Formula  Symmetry  Case  Theory  Remark  Result
La2IrPd  Fm-3m  (110) surface, 7.6 Å film  r2SCAN  -  work function Φ 2.9 eV
tetragonal Zr2IrNi3Si4  P-4m2  neutral iridium vacancy (V_Ir), 40-site supercell  r2SCAN  -  density of states N(E) averaged over approximately E_F ± 0.4 eV 0.364 states/eV per atom
rhombohedral MnCo2Al4  R-3m  hafnium dopant on a manganese site (Hf_Mn), 1 out of 6  BEEF-vdW  -  density of states N(E) averaged over approximately E_F ± 0.4 eV 0.478 states/eV per atom; spin polarization near the Fermi level -4.33 %; total magnetization of the cell 3.087 μ_B; max. atomic spin moment m_s 2.819 μ_B
monoclinic Ga3Al4N7  C2/m  -  HSE06  -  calculated widest band gap in the vicinity of the Fermi level 3.557 eV; calculated ε(lowest unoccupied) − ε(highest occupied) 3.557 eV
BaAuBiSe3  P21/m  (010) surface, 6.4 Å film  r2SCAN  doubtful: it includes the strain energy of another functional's geometry  surface energy per unit area 0.5 J/m2
(110)-oriented tetragonal Sc2FePt surface  P4/mmm  thickness t = 11.2 Å  HSE06  doubtful: it includes the strain energy of another functional's geometry  surface energy per unit area 0.8 J/m2
monoclinic ordered BiSbSe0.5Te2.5  C2/m  tin dopant on a bismuth site (Sn_Bi), 1 out of 6  HSE06+D3(BJ)  doubtful: it includes the strain energy of another functional's geometry  substitution energy E_sub 0.3 eV
GeSb2Se2Te2  Cm  -  rVV10  -  unit-cell parameter a 7.312 angstrom; unit cell dimension b 4.220 angstrom; c-axis lattice parameter 27.30 angstrom
tetragonal TiNbAl2  P4/mmm  neutral aluminum vacancy (V_Al), 32-site supercell  MS0  -  density of states N(E) averaged over approximately E_F ± 0.4 eV 0.607 states/eV per atom
rhombohedral Ba2PdCuAl6  R-3m  -  optB88-vdW  -  density of states N(E) averaged over approximately E_F ± 0.4 eV 0.305 states/eV per atom
tetragonal Sr2AuIn7  P4mm  neutral indium antisite on the strontium site (In_Sr) (next to 4 Au and 12 In), 30-atom cell, chemical potentials of the pure elements  r2SCAN+rVV10  doubtful: it includes the strain energy of another functional's geometry  formation energy E_f 2.6 eV
(110)-oriented cubic LaPt surface  Fm-3m  thickness t = 4.2 Å  PBEsol  -  density of states N(E) averaged over approximately E_F ± 0.2 eV 0.897 states/eV per atom
rhombohedral Zr2VAl3  R-3m  -  PBEsol  -  density of states N(E) averaged over approximately E_F ± 0.4 eV 0.901 states/eV per atom
(110)-oriented tetragonal MnNi2Al3 surface  P4/mmm  thickness t = 7.9 Å  r2SCAN  -  net magnetization 0.5 Bohr magnetons per atom
A15 V3Au  Pm-3n  titanium dopant on a gold site (Ti_Au), 1 out of 8  r2SCAN+SOC  -  substitution energy E_sub 0.0 eV
orthorhombic TaVO5  Pnma  germanium dopant on an oxygen site (Ge_O) (site 3 of 4), 1 out of 20  HSE06  -  unit-cell parameter a 12.12 angstrom; unit cell dimension b 5.589 angstrom; c-axis lattice parameter 6.843 angstrom; ⟨d_NN⟩ at the dopant site 1.934 angstrom; per-atom volume change ΔV/V_0 1.000 %
monoclinic Cd3Zn4S7  Cm  neutral zinc vacancy (V_Zn) (site 2 of 4), 28-site supercell  r2SCAN  doubtful: the moment doesn't fit the electron count, so bands are partly filled on this k-mesh  total magnetization of the cell 0.998 μ_B; max. atomic spin moment m_s 0.217 μ_B
cubic Ba2WInO6  Fm-3m  -  r2SCAN+D3(BJ)-ATM  -  density of states N(E) averaged over approximately E_F ± 0.4 eV 0.591 states/eV per atom
monoclinic Ni2CuTe4S2  Cm  -  r2SCAN+D3(BJ)  -  enthalpy of formation -0.2 eV atom⁻¹
rhombohedral ScBiSe3  R3m  titanium dopant on a scandium site (Ti_Sc), doped with 25% titanium  vdW-DF2  -  total magnetization of the cell 0.998 μ_B; max. atomic spin moment m_s 0.763 μ_B
monoclinic CaAl2O4  P2_1/m  platinum dopant on an aluminum site (Pt_Al) (site 2 of 2), doped with 12.5% platinum  HSE06  -  calculated ε(lowest unoccupied) − ε(highest occupied) 2.581 eV; total magnetization of the cell 1 μ_B; max. atomic spin moment m_s 0.619 μ_B
Ca3LaAl8  R3m  Ta substituting for Ca (next to 12 Al, 3 Ca and 1 La), 16.7% Ta  r2SCAN+SOC  -  density of states N(E) averaged over approximately E_F ± 0.4 eV 0.467 states/eV per atom
orthorhombic MnFe4  Fmmm  -  r2SCAN  -  net magnetization 2.9 Bohr magnetons per atom
trigonal Sr3Ti2AlO9  P-3m1  neutral oxygen vacancy (V_O) (next to 2 Ti), 45-atom cell, chemical potentials of the pure elements  WC  doubtful: it includes the strain energy of another functional's geometry  formation energy E_f 0.4 eV
(010)-oriented orthorhombic LaAu3Al3 surface  Pmmn  thickness t = 10.6 Å  HSE12  -  density of states N(E) averaged over approximately E_F ± 0.2 eV 0.346 states/eV per atom
cubic BaIrGe  P2_13  -  PBEsol  -  Poisson's ratio (Voigt–Reuss–Hill average) 0.410; polycrystalline longitudinal elastic wave velocity v_l 3.276 km/s; isotropic aggregate V_S 1.277 km/s; θ_D from elastic constants 147.2 K
triclinic BaMnP2O7  P-1  -  N12  -  max. atomic spin moment m_s 4.477 μ_B
hexagonal NbSe2  P-6m2  -  HSE06+D3(BJ)  -  density of states N(E) averaged over approximately E_F ± 0.4 eV 0.607 states/eV per atom
tetragonal RhCo  I4_1/amd  -  PET-OMat-S (machine-learned potential)  -  K_0 70 GPa
monoclinic ordered Mg0.5Hg0.5SnSe2  P2/m  -  r2SCAN  -  density of states N(E) averaged over approximately E_F ± 0.4 eV 0.205 states/eV per atom
orthorhombic ordered Mo0.25W0.75O2F2  Imm2  -  HSE06  -  calculated E_gap 3.9 eV
CaAlF6  Fm-3m  -  r2SCAN-L  -  density of states N(E) averaged over approximately E_F ± 0.2 eV 1.439 states/eV per atom